First-principles data

Q: What does r2SCAN give for YPtSi in P-6m2, No. 187?
A: The states at Fermi level with spin-orbit coupling is 0.65 per eV per atom and the cohesive energy with spin-orbit coupling is 5.87 eV/atom.